formula & case & functional & remark & result \\
\hline
a bilayer of α-In2Se3-type Ga2Se3 (fourfold side down) on α-In2Se3-type Ga2Se3 (fourfold side up) sliding from AcBbA BcCaB to AcBbA CaAbC stacking & sites lettered from the bottom, anions in capitals & rev-vdW-DF2 & not checked against measurements & a (fixed at the monolayer value) 3.808 Å; change in the electrostatic potential discontinuity, top-side minus bottom-side vacuum 50.0 mV; switchable 2D polarisation (half the magnitude of the change in vertical dipole per unit area) 0.221 pC/m; single-layer 2D elastic constant C$_{11}$ 83.9 N/m; single-layer 2D elastic constant C$_{12}$ 37.5 N/m \\
2L H-MoTe$_2$ (parallel, AbA BcB → AbA CaC sliding) & out-of-plane pressure of 4 GPa, stacking labeled bottom to top, anions in uppercase & rev-vdW-DF2 & not checked against measurements & a (fixed at the monolayer value) 3.523 Å; change in the electrostatic potential discontinuity, top-side minus bottom-side vacuum 206.7 mV; switchable 2D polarisation (half the magnitude of the change in vertical dipole per unit area) 0.915 pC/m; single-layer 2D elastic constant C$_{11}$ 88.5 N/m; single-layer 2D elastic constant C$_{12}$ 19.6 N/m \\
a stack of MoSe2, MoSe2 and WSe2 (bottom to top) in AbA BcB AbA stacking & sites lettered from the bottom, anions in capitals, strained to a common lattice & rev-vdW-DF2 & not checked against measurements & a 3.296 Å; layer-layer binding energy per vdW interface 22.59 meV Å⁻²; electrostatic potential difference (vacuum above minus vacuum below) 39.8 mV; vertical electric polarisation P_2D (upwards taken as positive) 0.352 pC/m \\
bilayer of α-In2Se3-type In2S3 (fourfold side up) on α-In2Se3-type In2S3 (fourfold side down) sliding from AbBcA BaCcB to AbBcA CbAaC stacking & anion positions in capital letters, lowest atomic plane first & r2SCAN+rVV10 & not checked against measurements; a layer's own planes slip at some shifts, so it may keep its form only by symmetry & a (fixed at the monolayer value) 3.868 Å; change in the electrostatic potential discontinuity, top-side minus bottom-side vacuum 7.3 mV; switchable 2D polarisation (half the magnitude of the change in vertical dipole per unit area) 0.033 pC/m; interlayer binding energy per unit area 16.19 meV Å⁻²; peak shear stress between the layers 376 MPa \\
bilayer of H-MoSTe (S-Mo-Te from the bottom) on MoSe2 sliding from AbA BaB to AbA CbC stacking & atomic planes listed from the bottom, A/B/C for anions, layers strained to share one in-plane unit cell & LDA & not checked against measurements & a 3.268 Å; change in the electrostatic potential discontinuity, top-side minus bottom-side vacuum -61.0 mV; switchable 2D polarisation (half the magnitude of the change in vertical dipole per unit area) 0.270 pC/m; activation energy for sliding away from AbA BaB stacking 24.82 meV per unit cell; area-normalised barrier to interlayer sliding from AbA BaB stacking 2.684 meV Å⁻²; barrier to interlayer slip out of AbA CbC stacking 11.20 meV per unit cell \\
a stack of MoS2, MoS2 and WS2 (bottom to top) in AbA BaB CbC stacking & sites lettered from the bottom, anions in capitals, strained to a common lattice & LDA & not checked against measurements & a 3.124 Å; electrostatic potential difference (vacuum above minus vacuum below) 123.2 mV; vertical electric polarisation P_2D (upwards taken as positive) 1.091 pC/m \\
parallel MoSe$_2$ bilayer whose stacking order changes from AbA BcB to AbA CaC as one layer slides over the other & with +1% biaxial strain applied, stacking notation starts at the bottom, capitals mark anions & LDA & not checked against measurements & lattice parameter fixed to that of the isolated monolayer at the same strain 3.277 Å; change in the electrostatic potential discontinuity, top-side minus bottom-side vacuum 149.7 mV; switchable 2D polarisation (half the magnitude of the change in vertical dipole per unit area) 0.663 pC/m; barrier to relative in-plane translation of the layers 21.60 meV per unit cell; areal sliding energy barrier 2.323 meV Å⁻²; peak shear stress between the layers 629 MPa \\
3-layer stack of InSe in AbbA BccB AbbA stacking & anion positions in capital letters, lowest atomic plane first & rev-vdW-DF2 & not checked against measurements & a (fixed at the monolayer value) 4.035 Å; layer-layer binding energy per vdW interface 15.88 meV Å⁻²; electrostatic potential difference (vacuum above minus vacuum below) 0.0 mV; vertical electric polarisation P_2D (upwards taken as positive) 0.000 pC/m \\
5-layer stack of WS2 in AbA BcB CaC AbA CaC stacking & anion positions in capital letters, lowest atomic plane first & r2SCAN+rVV10 & - & a (fixed at the monolayer value) 3.173 Å; electrostatic potential difference (vacuum above minus vacuum below) -110.2 mV; vertical electric polarisation P_2D (upwards taken as positive) -0.976 pC/m \\
Ga$_2$S$_3$ monolayer in the α-In$_2$Se$_3$ structural family & relaxed from a polar start, fourfold metal below and sixfold above & r²SCAN & not checked against measurements & a 3.608 Å; thickness from atomic positions (z$_{max}$ − z$_{min}$) 5.90 Å; height of the middle anion above the metals' mean 0.323 Å; vertical electric polarisation P_2D (upwards taken as positive) -13.96 pC/m; electrostatic potential difference (top vacuum minus bottom vacuum) -1.577 V \\
4L WSe$_2$ (AbA/BcB/CbC/AcA) & anion positions in capital letters, lowest atomic plane first & LDA & not checked against measurements & a (fixed at the monolayer value) 3.252 Å; electrostatic potential difference (vacuum above minus vacuum below) 0.0 mV; vertical electric polarisation P_2D (upwards taken as positive) 0.000 pC/m \\
5-layer stack of MoS2 in AbA BcB CaC BcB CaC stacking & anion positions in capital letters, lowest atomic plane first & optB86b-vdW & not checked against measurements & a (fixed at the monolayer value) 3.161 Å; layer-layer binding energy per vdW interface 25.23 meV Å⁻²; electrostatic potential difference (vacuum above minus vacuum below) -119.3 mV; vertical electric polarisation P_2D (upwards taken as positive) -1.056 pC/m \\
bilayer of WSSe (Se-W-S from the bottom) on MoSe2 sliding from AbA BaB to AbA CbC stacking & atomic planes listed from the bottom, A/B/C for anions, layers strained to share one in-plane unit cell & optB86b-vdW & not checked against measurements & a 3.259 Å; change in the electrostatic potential discontinuity, top-side minus bottom-side vacuum 4.9 mV; switchable 2D polarisation (half the magnitude of the change in vertical dipole per unit area) 0.022 pC/m \\
parallel bilayer of boron phosphide on MoS2 sliding from AbA Bc to AbA Ca stacking & atomic planes listed from the bottom, A/B/C for anions, layers strained to share one in-plane unit cell & r2SCAN+rVV10 & not checked against measurements & a 3.185 Å; biaxial strain in the MoS$_2$ layer 0.45 %; biaxial strain of the boron phosphide layer -0.41 %; interlayer binding energy (in AbA Bc stacking) 20.28 meV/Å² \\
a 4-layer stack of BN in Ab Bc Ca Ac stacking & sites lettered from the bottom, anions in capitals & LDA & not checked against measurements & a (fixed at the monolayer value) 2.489 Å; electrostatic potential difference (vacuum above minus vacuum below) 297.6 mV; vertical electric polarisation P_2D (upwards taken as positive) 2.635 pC/m \\
bilayer of H-WSTe (Te-W-S from the bottom) on MoSe2 sliding from AbA BcB to AbA CaC stacking & atomic planes listed from the bottom, A/B/C for anions, layers strained to share one in-plane unit cell & r2SCAN+rVV10 & not checked against measurements & a 3.326 Å; biaxial strain in the MoSe$_2$ layer 0.72 %; biaxial strain of the H-WSTe (Te-W-S from the bottom) layer -0.72 %; magnitude of the electrostatic potential step across a lone H-WSTe layer on this lattice 1.475 V; change in the electrostatic potential discontinuity, top-side minus bottom-side vacuum 70.4 mV; switchable 2D polarisation (half the magnitude of the change in vertical dipole per unit area) 0.312 pC/m \\
3-layer stack of GaS in AbbA CaaC AccA stacking & anion positions in capital letters, lowest atomic plane first & LDA & not checked against measurements & a (fixed at the monolayer value) 3.532 Å; electrostatic potential difference (vacuum above minus vacuum below) 23.2 mV; vertical electric polarisation P_2D (upwards taken as positive) 0.205 pC/m \\
two-quintuple-layer α-In$_2$Se$_3$ slab (tetrahedral sides away from the van der Waals gap) during interlayer slip from AbBcA-BaCcB to AbBcA-CbAaC & with -1% biaxial strain applied, stacking notation starts at the bottom, capitals mark anions & r2SCAN+rVV10 & not checked against measurements; a layer's own planes slip at some shifts, so it may keep its form only by symmetry & lattice parameter fixed to that of the isolated monolayer at the same strain 3.987 Å; change in the electrostatic potential discontinuity, top-side minus bottom-side vacuum -33.6 mV; switchable 2D polarisation (half the magnitude of the change in vertical dipole per unit area) 0.149 pC/m; interlayer binding energy per unit area 16.21 meV Å⁻²; peak shear stress between the layers 322 MPa \\
bilayer HfS$_2$ in antiparallel alignment as it slides from the AbC AcB to the AbC BaC configuration & out-of-plane pressure of 8 GPa, stacking labeled bottom to top, anions in uppercase & r2SCAN+rVV10 & not checked against measurements & a (fixed at the monolayer value) 3.627 Å; change in the electrostatic potential discontinuity, top-side minus bottom-side vacuum 3.7 mV; switchable 2D polarisation (half the magnitude of the change in vertical dipole per unit area) 0.016 pC/m; barrier to relative in-plane translation of the layers 54.38 meV per unit cell; areal sliding energy barrier 4.773 meV Å⁻²; peak shear stress between the layers 1139 MPa \\
antiparallel bilayer of SnS2 on H-MoTe2 sliding from AbA BaC to AbA CbA stacking & atomic planes listed from the bottom, A/B/C for anions, layers strained to share one in-plane unit cell & rev-vdW-DF2 & not checked against measurements & a 3.592 Å \\
antiparallel HfS$_2$ (top)/ZrS$_2$ (bottom) bilayer during a lateral shift from AbC AcB to AbC BaC stacking & atomic planes listed from the bottom, A/B/C for anions, layers strained to share one in-plane unit cell & optB86b-vdW & not checked against measurements & a 3.633 Å; change in the electrostatic potential discontinuity, top-side minus bottom-side vacuum -94.1 mV; switchable 2D polarisation (half the magnitude of the change in vertical dipole per unit area) 0.416 pC/m \\
bilayer of MoSSe (Se-Mo-S from the bottom) on MoSSe (S-Mo-Se from the bottom) sliding from AbA BcB to AbA CaC stacking & anion positions in capital letters, lowest atomic plane first & rev-vdW-DF2 & not checked against measurements & a (fixed at the monolayer value) 3.228 Å; change in the electrostatic potential discontinuity, top-side minus bottom-side vacuum 80.1 mV; switchable 2D polarisation (half the magnitude of the change in vertical dipole per unit area) 0.355 pC/m; single-layer 2D elastic constant C$_{11}$ 126.2 N/m; single-layer 2D elastic constant C$_{12}$ 28.2 N/m \\
bilayer of WSSe (S-W-Se from the bottom) on MoSSe (S-Mo-Se from the bottom) sliding from AbA BaB to AbA CbC stacking & atomic planes listed from the bottom, A/B/C for anions, layers strained to share one in-plane unit cell & LDA & not checked against measurements & a 3.186 Å; change in the electrostatic potential discontinuity, top-side minus bottom-side vacuum -20.5 mV; switchable 2D polarisation (half the magnitude of the change in vertical dipole per unit area) 0.091 pC/m; activation energy for sliding away from AbA BaB stacking 33.84 meV per unit cell; area-normalised barrier to interlayer sliding from AbA BaB stacking 3.849 meV Å⁻²; barrier to interlayer slip out of AbA CbC stacking 2.72 meV per unit cell \\
3-layer stack of MoSi2N4 in AbBcBbA CaAbAaC AcCbCcA stacking & anion positions in capital letters, lowest atomic plane first & r2SCAN+rVV10 & - & a (fixed at the monolayer value) 2.891 Å \\